DFT results

At the PBEsol ΔSCF on r2SCAN+rVV10 geometries level, an O atom (in Cl3H2HfO3Si; bonded to H and Si; accepting an H bond from O, donating an H bond to O; one of 2 alike) of the adsorbed product of the step Si-O-H* + HfCl4 → Si-O-HfCl3* + HCl (earlier: SiCl4 binds at O-H and loses Cl as HCl, then H2O replaces the grafted group's Cl with OH, releasing HCl (three times)) on α-cristobalite SiO2 (101) with silanol number α_OH = 4.9 nm⁻² (single silanols) (coverage 0.61 per nm²) (remark: its lab check passed, but had no case like this; the product may have lower forms) shows a core-level O 1s binding energy (from the vacuum level of the adsorbate-free surface, calibrated to one measured line) of 537.93 eV and a core-level O 1s binding-energy shift (relative to the substrate's own line) of -0.02 eV.